First-principles data

ωB97M-V/SMD//B3LYP-D4 predicts that the first transition state in the aqueous cleavage of the Si-O bond of SiF-O at a corner of the cage Si4O6, whose other corners bear H (a cluster model of SiO2) by HF with H3O⁺ (3 further explicit waters, etchant at 1 mol/L, its parts already together, associative path; at this point: Si-F forms and H transfer) has a Si–O(leaving group) Wiberg bond index of 0.70, an intrinsic atomic orbital partial charge on the central silicon atom of 1.97 e, an intrinsic atomic orbital (IAO) charge of the departing oxygen of -1.01 e and a Wiberg bond index (WBI) for the incipient Si–F bond of 0.16.
rev-vdW-DF2//r2SCAN+rVV10 predicts that TiCl₄ adsorbed on a bare GaP(110) slab (adsorbed without dissociation, 0.80/nm²) (remark: the same calculation in r2SCAN+rVV10 missed its lab check) has an energy of adsorption, negative when adsorption is favorable of -0.91 eV.
HSE06 on r2SCAN geometries predicts that an O atom (bonded to 3 In and 1 Zn; 3.05 Å from the defect) at an O vacancy (charge 0; the missing O was bonded to 3 In; nearest metals In at 1.6 Å, In at 2.0 Å, In at 2.3 Å, In at 3.6 Å and In at 3.6 Å) in amorphous oxide of In and Zn in the atomic ratio 2:1 (remark: such values missed their lab check; a learned potential made the glass; it may ionize in a larger cell) has a ¹⁷O quadrupolar coupling constant C_Q of -3.04 MHz.
ωB97X-D3(BJ) predicts that the bimolecular oxidative-addition reaction between CuI(g) and NH₃(g) producing CuH(NH₂)I(g) has an entropy change from separated reactants to the triplet-path TS at 298 K and 1 bar of -114.4 J/(mol K) and a vibrational zero-point energy of the triplet transition state relative to that of the isolated reactants of -14.5 kJ mol⁻¹.
rev-vdW-DF2 predicts that the surface reaction CCHCHCHCHC(ads) + O(ads) → CCHCHCHCC(ads) + OH(ads) on Ir(111) has a C–H distance in the transition state, breaking bond of 1.33 angstrom, a H-O bond length in the transition state (forming bond) of 1.28 angstrom, a transition-state imaginary-mode wavenumber with immobile slab atoms, sign dropped of 1292 cm⁻¹, a net charge on the adsorbate at the saddle point (Bader partitioning) of -1.25 e and a zero-point energy correction to the forward activation energy of -0.15 eV.
r2SCAN+rVV10 gives the reaction 1/2 H2(g) → H(surface) on H-covered W(110) at a coverage of 14.2 H atoms/nm², starting from the clean surface (lateral cell area of 0.85 nm²) (remark: this method missed its lab check) an average ΔE of reaction over the coverage range from zero to the present coverage of -0.83 eV and an interval-averaged reaction energy (coverage from 10.6/nm² to the current coverage) of -0.76 eV.
scalar-relativistic PBE0 gives an isolated system of one neutral zinc atom and one neutral lutetium atom (zero of energy at infinitely separated atoms, lowest electronic state obtained) (remark: not checked against measurements) a V(r = 1.4 Å) of 27.33 eV, a V(r = 1.5 Å) of 18.52 eV, a V(r = 1.6 Å) of 12.76 eV, a V(r = 1.8 Å) of 6.256 eV, a V(r = 2 Å) of 3.107 eV and a V(r = 2.2 Å) of 1.344 eV.
HSE predicts that an Al atom (bonded to 4 O at 1.81 to 2.04 Å; 1.5 Å from the defect's centre; 1.0 Å into the amorphous Al2O3 from the interface) at an O vacancy (charge 0; 1.0 Å into the amorphous Al2O3 from the interface) in a stack of non-crystalline HfO₂ layer over a non-crystalline Al₂O₃ underlayer (remark: one small model of the interface) has an IAO partial charge on Al in the ground state of 0.90 e.
r2SCAN+rVV10 predicts that the etch step (*O)3Si(OH) + HF(g) → (*O)2SiF(OH) + *OH (HF breaking the Si-O back bond) on hydroxylated α-cristobalite SiO₂(101) surface with a single-silanol density of 4.9 OH/nm² (lateral cell area of 1.63 nm²) (remark: this method missed its lab check on barriers; a higher saddle may lie on the way) has an intrinsic barrier from the adsorbed state of 1.37 eV, a saddle-point energy relative to the separated reactants of 0.65 eV and an activation energy of the reverse reaction of 0.58 eV.
r²SCAN gives the (213̄4)-twin boundary in A3-structured Ti (remark: not checked against measurements; r2SCAN puts another bulk phase lower; the boundary is a wide layer) a reversible work of separation into plain, relaxed crystal faces of 3.43 J m-2.
ωB97M-V/SMD//B3LYP-D4 gives the aqueous cleavage of the Si-N bond of Si(OH)2F-NHSiH3 (a cluster model of silicon nitride) by water (3 further explicit waters, in pure water, associative path) (remark: this method missed its lab check) a G_rel of the reactant complex (RC) at 25 °C, with the infinitely separated reactants set to zero of 11.5 kJ mol⁻¹, a G(TS1) − G(separated reactants) for Si–O formation at 25 °C of 32.4 kJ mol⁻¹, a free-energy difference at 25 °C (first intermediate, an adduct, minus separated reactants) of 27.0 kJ mol⁻¹, a relative free energy at 25 °C of the adduct formed as the second intermediate, with the sum of the isolated reactants set to zero of 48.7 kJ mol⁻¹, a ΔG(separated reactants → H-transfer TS3) at 25 °C of 59.4 kJ mol⁻¹ and a Gibbs free energy of the third intermediate (adduct) relative to the separated reactants at 25 °C of 0.4 kJ mol⁻¹.
r²SCAN predicts that an In atom (neighbours O at 2.06, 2.12, 2.15 and 2.17 Å; H at 1.82 Å; nearest metal Zn at 2.95 Å; 1.82 Å from the defect) at interstitial H (charge -1; as H on metal; nearest metals In at 1.8 Å, Ga at 2.7 Å, Ga at 2.7 Å, Zn at 2.8 Å and Zn at 2.9 Å) in amorphous In-Ga-Zn oxide (In:Ga:Zn = 1:3:2) (remark: such values missed their lab check, which had only other elements; a learned potential made the glass; usually not the lowest form at this charge) has a ¹¹⁵In quadrupolar coupling constant C_Q of -253 MHz and an asymmetry ηQ of the quadrupole coupling tensor of 0.40.
PBE0-D3(BJ)/SMD//B3LYP-D4 predicts that the Si–O bond-breaking step in the wet etching of SiO₂ (modeled by the Si(OSiH₃)F₂-OSiH₃ cluster) by aqueous HF with HCl (3 additional explicit water molecules, 1 M preassociated etchant, associative pathway) (remark: this method missed its lab check) has a free energy of activation ΔG_act (25 °C, max. rise from reactants or any prior minimum) of 54.7 kJ mol⁻¹ and a log10(k_Eyring/s⁻¹) per bond at 25 °C with 1 mol/L pre-associated etchant of 3.2.
transition-state theory on ωB97M-V//r2SCAN+rVV10 predicts that the reaction OH* + AcOH → OAc* + H2O (AcOH = acetic acid) on a-Ta₂O₅ with a surface OH coverage of 4.7 per nm² (surface cell area 1.27 nm², p = 10 Pa) (remark: r2SCAN+rVV10 missed its lab check on sticking probabilities; an approximate top, which may be no true saddle; one patch of a glass that a learned potential made; the slab has a lower form; with estimated vibrations) has a kB T² d ln k/dT for the reaction from the adsorbed state at 250 °C of 0.40 eV, a log10 k_fwd (k_fwd in s⁻¹, adsorbed reactant) at 250 °C of 8.6, a log10(k_−1/s⁻¹) for the reverse step at 250 °C of 12.2 and a log10 of the reactive sticking probability at 250 °C of 0.0.
r2SCAN+rVV10 gives the reaction Si-N + NH3 → Si-NH2 + H-N of one molecule with one Si-N bond in hydrogenated amorphous silicon nitride (SiN:H) with 20% H (modelled as Si44N62H26) (at one 1.72 Å bond picked as typical, with the attacked Si bonded to 4 N, and the leaving N to 3 Si at angles of 123° and 147° to the bond) (remark: the glass is a bond-switching model; other bonds change too; the attacked bond doesn't fully break) a ZPE correction to the TS energy (relative to the gas-phase molecule and the empty glass) of 0.07 eV and a change in zero-point energy on reaction (from the free molecule and the empty glass) of 0.17 eV.
LDA gives a parallel bilayer of Bi2Se3 on InSe sliding from AbbA BcAbC to AbbA CaBcA stacking (registry given bottom first, anions in caps, strained to a shared lattice constant a) (remark: not checked against measurements) a peak interlayer shear stress (out of AbbA CaBcA stacking) of 430 MPa.
HSE06 on r2SCAN geometries predicts that a Zn atom (bonded to 4 O; 3.74 Å from the defect) at an O vacancy (charge 0; the missing O was bonded to 1 In, 1 Ga and 1 Zn; nearest metals In at 1.4 Å, Ga at 1.4 Å, Zn at 2.6 Å, Zn at 3.4 Å and Zn at 3.5 Å) in reduced-density amorphous InGaZnO₄ (ρ = 5.24 g cm⁻³) (remark: such values missed their lab check; a learned potential made the glass) has a ⁶⁷Zn quadrupole coupling constant (C_Q) of -17.8 MHz.
GGA-PBEsol gives the 180-degree domain wall lying in (010) in ferroelectric Pca21 Hf₀.₅Zr₀.₅O₂ (with the tetragonal pattern reversed and the polar layers shifted by half a cell, cations ordered in planes that alternate along c, at -3% biaxial strain across the polar axis) (remark: not checked against measurements; the cell's two walls differ) a σDW of 236.3 mJ/m² and a domain-wall migration barrier for a one-step shift of the whole wall, with O staying in its cation tetrahedron of 290.3 mJ/m².
r2SCAN+rVV10 gives the reaction Zr* + TiF4(g) → [1 Ti in Zr's place]* + ZrF4(g) at a top Zr atom (originally bonded to 6 O) on pristine monoclinic ZrO₂(1̄11) (lateral cell area of 1.33 nm²) (remark: not checked against measurements) a calculated reaction energy of the conversion reaction of 0.81 eV.
optB88-vdW//r2SCAN+rVV10 predicts that the reaction [C4H10O3P]H* + HfI4 → [C4H10O3P]HfI3* + HI at a full inhibitor layer of butylphosphonic acid (bound by BuPO3H2 → PC4H10O3* + ½ H2; 5.7 per nm²) on bare ruthenium(0001) (lateral cell area: 1.57 nm²) (remark: not checked against measurements; from a constrained structure, not a true saddle; the reference layer relaxed to a lower form) has a ΔE‡ relative to the separated reactants of 3.42 eV and a transition-state energy relative to the adsorbed state of 4.14 eV.
one-shot HSE06 on r2SCAN+rVV10 orbitals and geometries gives a free-standing (101) film of 8 cation layers cut from polar orthorhombic (Pca21) Hf0.5Zr0.5O2 (polar axis c, Hf and Zr in alternate planes, at -1.5% biaxial strain, with 1 × (OH⁻ added on the positive face and H⁺ added on the negative face) per 36 Å² cell) (remark: this method missed its lab check; sensitive to the arrangement of H; the k-mesh can miss a band edge) an ionization energy (IE) from the bulk VBM at the face with positive polarization charge of 7.05 eV and a bulk-referenced IP on the negative side of the polarization of 7.01 eV.
transition-state theory on r2SCAN+rVV10 predicts that the reaction ZnEt2 → C4H9Zn* + H* (by C-H scission; ZnEt2 = diethylzinc) at a full inhibitor layer of (dimethylamino)trimethylsilane (bound by SiMe3(NMe2) → SiC5H14N* + ½ H2; 2.0 per nm²) on bare molybdenum(110) (surface cell area 1.54 nm², p = 10 Pa) (remark: not checked against measurements; an unconfirmed saddle; other bonds change too; the inhibitors move aside, over an unknown barrier; with estimated vibrations) has a log10(k_−1/s⁻¹) for the reverse step at 250 °C of -7.5.
RPBE//r2SCAN+rVV10 gives the etch step (*Si)(*SiH)2SiF + HF(g) + H2O(g) → (*SiH)2SiF2 + *SiH + H2O(g) (HF breaking the Si-Si back bond, with H2O as the proton's relay) on hydrogen-terminated silicon (110) with one Si-H bond per top-layer atom (periodic slab with a lateral area of 1.25 nm²) (remark: r2SCAN+rVV10 missed its lab check on barriers; a higher saddle may lie on the way; the saddle covers only part of the step) a ΔE‡ relative to the adsorbed reactants of 1.94 eV, a saddle-point energy relative to the separated-reactant asymptote of 1.57 eV and an energy barrier for the back reaction from the adsorbed product complex of 2.23 eV.
r2SCAN+rVV10 gives one Ne atom in amorphous Nb2O5 (at one cell's bottleneck, in a ring of 7 Nb and 7 O atoms, centred 1.17 Å from the nearest atom of the undisturbed glass, closest contact Ne to O 2.35 Å) (remark: a learned potential made the glass; bonds of the glass change; the top is approximate, as no saddle converged) a jump length across the barrier of 4.3 angstrom, a maximum host-atom displacement between the endpoints of the migration step of 0.3 angstrom, a single-hop migration barrier from the shallower site (coarser settings) of 0.26 eV and a single-hop migration barrier from the deeper site (coarser settings) of 0.58 eV.